Computed values

When TiO2 (anatase, 16 f.u.) with Ti partially replaced by 1 La and 1 Ta (energetically preferred among sampled configurations, mechanically free, C2 structure, axes a ≤ b of the anatase parent cell) is calculated with LDA (remark: the same calculation in r2SCAN+rVV10 missed its lab check; the cell is polar, so this may be a frozen ferroelectric's response), the soft-mode frequency (E ∥ a) is 248 1/cm, the soft phonon frequency for polarization along b is 248 1/cm, the frequency of the soft mode polarized along c is 329 1/cm, the soft-mode dielectric strength normalised to the sum over all polar phonons (E ∥ a) is 0.13, the soft-mode fraction of the ionic dielectric constant along b is 0.13 and the fraction of the c-axis ionic permittivity due to the soft mode is 0.19.
We ran HSE06 on r2SCAN geometries on an O atom (bonded to 2 In and 1 Ga at 1.79 to 2.19 Å) in amorphous InGaZnO4 (cooled at 3 K/ps) (defect-free, quenched sample 7) (remark: such values missed their lab check; a learned potential made the glass) and found that its ¹⁷O NMR quadrupolar coupling parameter C_Q is 5.07 MHz.
When a free-standing (110) slab of tetragonal (P42/nmc) HfO2 with 6 cation layers (Miller indices referred to a 3.6 × 3.6 × 5.2 Å cell, 1 NH3 adsorbed per 26 Å² surface cell on each side) is calculated with r2SCAN on r2SCAN+rVV10 geometries (remark: not checked against measurements), the E(parent bulk) − E(monoclinic P21/c bulk) is 147.5 meV per cation.
When Ge on N's site in wurtzite AlN [P63mc] (net spin 2 μB at charge +1 and 1 μB at charge 0) is calculated with HISS + one-dimensional multiphonon theory with HSE06 coupling (remark: the carrier changes its orbital on the way; from an extrapolated curve; other routes probably dominate; depends on where the coupling is taken; such values missed their lab check badly, and real capture can be far faster), the direct MPE hole capture cross section at 300 K (initial charge 0) is 4e-24 cm².
When a Ga atom (bonded to 4 O at 1.83 to 1.91 Å) in amorphous In-Ga-Zn oxide (In:Ga:Zn = 1:3:2) (defect-free, quenched sample 5) is calculated with r2SCAN (remark: such values missed their lab check; a learned potential made the glass; the sign means little, as η is near 1), the ⁷¹Ga quadrupolar coupling constant C_Q is -11.2 MHz and the η_Q is 0.99.
We ran PBEsol at r2SCAN's lattice on a carbon–nitrogen defect pair (C_Al–N_O) in alpha-Al2O3 [#167] (charge 0, C1 symmetry, local vibrational mode: the 3rd highest of 3) (remark: its lab check passed, but had no case like this) and found that its harmonic wavenumber is 980 1/cm.
We ran r2SCAN on Cl substituting for Al at the Σ5 (310)[001] symmetric tilt grain boundary in L12 Al3Sc (most stable site, one solute atom per 1.06 nm²) and found that its distance from the Cl solute to the nearest Al atom is 2.24 Å, its distance from the Cl solute to the nearest Sc atom is 2.58 Å, its Bader charge of solute Cl is -1.07 e and its volume of the Voronoi polyhedron around the Cl solute is 18.4 Å³.
We ran HSE06 on r2SCAN geometries on a Ga atom (bonded to 4 O; 3.58 Å from the defect) at an O vacancy (charge 0; the missing O was bonded to 1 In and 2 Ga; nearest metals Ga at 1.5 Å, Ga at 1.6 Å, In at 2.3 Å, In at 3.5 Å and Ga at 3.6 Å) in a-InGaO (In:Ga = 1:1) (remark: such values missed their lab check; a learned potential made the glass; includes a lasting rearrangement of the glass; the sign means little, as η is near 1) and found that its ⁷¹Ga quadrupolar coupling constant C_Q is 15.3 MHz.
When an F atom (bonded to Mo, and to Ti of the surface; one of 3 alike) of intact adsorbed MoF6 on bare C54-phase TiSi2(001) (at a coverage of 0.64/nm²) is calculated with RPBE ΔSCF on r2SCAN+rVV10 geometries (remark: not checked against measurements; the thin slab distorts; the surface is metastable, as it has a lower form; partly dissociated, with a bond stretched by over 18%; at best metastable, as a reacted form is lower; a bond of the surface opens), the BE(F 1s) + Φ(adsorbate-free surface) − BE(F 1s, F bonded to Mo in MoF6 gas) is -5.07 eV.
We ran PBE0-D3(BJ)//ωB97X-D3(BJ) on gaseous InFCl2 (name: dichlorofluoroindium) (remark: not checked against measurements) and found that its IE_v is 11.76 eV, its IE_ad is 11.16 eV, its EA_vert is 1.27 eV, its EA (adiabatic) is 2.45 eV and its anion VDE is 3.48 eV.
We ran r2SCAN ΔSCF on r2SCAN+rVV10 geometries on a Zr atom (in Cl3Zr; bonded to 3 Cl, and to 4 Si and 3 Co of the surface) of reacted ZrCl4 (split into Cl3Zr (on Co and Si) and Cl (on Co and Si)) on Si-terminated bare CoSi2(111) surface (outermost trilayer Si-Co-Si) (at a coverage of 0.91/nm²) (remark: its lab check passed, but had no case like this; its calibration, in a metal, may not carry over; other products may be lower; less sure for a transition metal in a compound) and found that its Zr 3d5/2 core-electron binding energy (CEBE) from E_F on a scale anchored to one measured line is 180.24 eV.
When Cu [#225] ([110] tensile deformation with full transverse and shear relaxation) is calculated with r2SCAN, the true stress σ at a tensile strain of 10% is 4.75 GPa.
When Ta on Mo's site in free-standing monolayer 2H-MoS2 is calculated with r2SCAN+rVV10 (remark: such values missed their lab check), the (+/0) level relative to the valence band maximum is -0.28 eV, the (+/0) level's depth below the conduction band minimum is 2.05 eV, the (+1/0) transition level referenced to vacuum is -6.44 eV, the (0/-) level relative to the valence band maximum is 0.54 eV, the (0/-) level's depth below the conduction band minimum is 1.22 eV and the (0/-1) transition level referenced to vacuum is -5.62 eV.
We ran scalar-relativistic r2SCAN on an isolated neutral Fe–Sr atom pair (lowest-energy electronic solution found, vs. two non-interacting atoms) (remark: not checked against measurements) and found that its energy relative to the separated atoms at R = 1.2 Å is 39.12 eV, its energy relative to the separated atoms at R = 1.3 Å is 24.06 eV, its energy relative to the separated atoms at R = 1.4 Å is 14.73 eV, its energy relative to the separated atoms at R = 1.5 Å is 8.908 eV, its energy relative to the separated atoms at R = 1.6 Å is 5.132 eV and its energy relative to the separated atoms at R = 1.8 Å is 1.656 eV.
When a free-standing (-111) slab of monoclinic (P21/c) HfO2 with 6 cation layers (2 substitutional In (Hf site, second cation layer) and 1 V_O per 44 Å² supercell, clean slab) is calculated with r2SCAN+rVV10 (remark: not checked against measurements; the k-mesh can miss a band edge), the dopant-side surface ionization potential is 6.93 eV, the ionization energy (IE) on the side opposite the dopants is 6.85 eV, the E_vac − E_CBM at the surface near the dopants is 3.84 eV, the surface electron affinity on the side of the slab furthest from the dopant atoms is 3.77 eV and the calculated VBM–CBM gap (counting any surface states) is 3.1 eV.
When the etch step (*N)2(*NH)SiF + H2O(g) → (*N)(*NH)SiF(OH) + *NH (H2O breaking the Si-N back bond (to *N)) on β-Si3N4(0001) with 6.0 OH and 6.0 NH per nm² (1.50 nm² cell) is calculated with r2SCAN+rVV10 (remark: the saddle covers only a later part of the step; the saddle may be that of another motion; the surface is metastable, as it has a lower form), the transition-state shift in the cell's outward dipole moment, referenced to the surface before the step is 0.23 e Å.
We ran r2SCAN+rVV10 on the clean InP(110) surface after uptake of 2.7 H atoms/nm² (1.47 nm² slab cell) (remark: from a provisional projection) and found that its mean ICOHP in the starting surface of the indium–phosphorus back bonds that remain intact, surface In subsequently bonded to 1 added H is -4.89 eV and its mean ICOHP of remaining indium–phosphorus back bonds after the modification at surface In attached to 1 added H is -4.16 eV.
We ran ωB97M-V//ωB97X-D3(BJ) on the gas-phase dissociation SrS⁻ → Sr + S⁻ (remark: not checked against measurements) and found that its dissociation energy (T = 0 K) is 2.39 eV.
We ran transition-state theory on rev-vdW-DF2//r2SCAN+rVV10 on the reaction AsH2* → AsH* + H* (decomposition of an adsorbed fragment; the group's H moves to a surface As atom that is three or more bonds from its site, and its As atom bonds to a surface Ga atom that is two bonds from its site) at a threefold atom at the trench's edge and the dimer atom that it bears (Ga-AsH2 and As-H) on otherwise pristine GaAs(001)-(2×4)β2 (in-plane supercell area 2.55 nm²) (remark: r2SCAN+rVV10 missed its lab check on barriers) and found that its log10(k/s⁻¹) at 400 °C is 3.3, its log10(k/s⁻¹) at 550 °C is 5.0 and its log10(k/s⁻¹) at 700 °C is 6.1.
When the reaction MoH2(Cp)* → MoH(Cp)* + H* on Si-terminated Mo3Si(110) is calculated with optB88-vdW//rev-vdW-DF2 (remark: this method puts whole depositions too far uphill), the reaction energy for separately adsorbed reactants and products is -0.02 eV.
We ran HSE06 on r2SCAN geometries on a Zn atom (neighbours O at 1.90, 1.94, 2.02 and 2.15 Å; nearest metal Ga at 3.05 Å; 6.2 Å from the defect) at an O vacancy holding one H (charge 0; as H on metal; the missing O was bonded to 1 Ga and 3 Zn; nearest metals Zn at 1.7 Å, Zn at 2.0 Å, Ga at 2.2 Å, Zn at 2.3 Å and Ga at 3.3 Å) in amorphous Ga-Zn oxide (Ga:Zn = 1:1) (remark: not checked against measurements; a learned potential made the glass; the isotropic part lacks core polarization; this form is never the stable one in HSE06) and found that its zinc-67 isotropic hyperfine constant is 18.2 MHz, its ⁶⁷Zn hyperfine tensor eigenvalue closest to zero is 17.4 MHz, its intermediate-magnitude principal component of the zinc-67 hyperfine interaction is 17.7 MHz and its principal ⁶⁷Zn hyperfine coupling constant of largest magnitude is 19.5 MHz.
We ran transition-state theory on ωB97M-V//r2SCAN+rVV10 on the reaction O-H* + SiH4 → O-SiH3* + H2 on non-crystalline SiO2 with 4.1 surface OH groups per square nanometer (in-plane cell area 1.45 nm², pressure of the gas 10 Pa) (remark: not checked against measurements; one patch of a glass that a learned potential made; the slab has a lower form) and found that its base-10 logarithm of the product desorption rate constant in s⁻¹ at 250 °C is 12.3.
We ran PBEsol ΔSCF on r2SCAN geometries on an O atom (bonded to 2 Hf at 1.98 to 2.00 Å and 1 La at 2.21 Å; bonded to the added La; 2.4 Å into the monoclinic HfO2(010) from the electrode's outer plane) at La on Ti's site (0.5 Å outside the electrode's outer plane) in a stack of monoclinic HfO2(010) between TiN(001) electrodes with 3.7 more O per nm² (remark: atoms' shifts narrowly missed their lab check; one small model of the interface) and found that its change in the same atom's O 1s binding energy on introducing the defect is 0.03 eV, its O 1s chemical shift due to initial-state effects, relative to the same atom in the defect-free system is -0.39 eV and its ΔE_B^final(O 1s), screening term only, vs. the same atom without the defect is 0.42 eV.
We ran transition-state theory on ωB97M-V on the gas-phase reaction AlCl3 + H2S → AlCl2(SH) + HCl (remark: not checked against measurements; the saddle lies below the separated products; the barrier from the reactants' complex may be much higher) and found that its log10 of the effective first-order rate constant in s⁻¹ for 100 Pa of coreactant at 200 °C is 1.0, its log10 of the effective first-order rate constant in s⁻¹ for 100 Pa of coreactant at 300 °C is 1.4 and its log10 of the effective first-order rate constant in s⁻¹ for 100 Pa of coreactant at 400 °C is 1.6.